DFT results

PBE0@PBE run on 4H-SiC (P63mc), (10-10) surface, 5.3 Å film, hydrogen-capped finished: calculated smallest direct gap = 4.888 eV; vs expt.: bulk SiC (3C, F-43m): smallest direct gap 6.0 eV (298 K)
SCAN run on ZrHfO4 (I-4m2), (100) surface, 8.1 Å film finished: calculated smallest direct gap = 4.766 eV
HSE06@PBE run on orthorhombic AgInS2 finished: calculated smallest direct gap = 1.587 eV; vs expt.: band gap 1.96 eV (orthorhombic, single crystal)
PBE+D3 run on ordered InTe0.5Se0.5 (No. 160), two-dimensional crystal, 1-layer-thick film finished: calculated smallest direct gap = 1.193 eV
HSE06@PBE run on PbGeS3 (P21/c), sheet, 2 layers finished: calculated smallest direct gap = 2.718 eV; vs expt.: bulk PbGeS3 (monoclinic, P21/c): band gap 2.4 eV
HSE06@PBE run on ordered Ba0.5Sr0.5F2 (No. 129), (100) surface plane, 8.4 Å thick film finished: calculated smallest direct gap = 7.432 eV
HSE run on Si3Ge2Sn (No. 44), (100) surface plane, hydrogen-terminated film, 8.1 Å thick finished: calculated smallest direct gap = 1.567 eV
RPBE run on ZnLa2P2Te (No. 187), (11-20) surface plane, 9.2 Å thick film finished: calculated smallest direct gap = 1.188 eV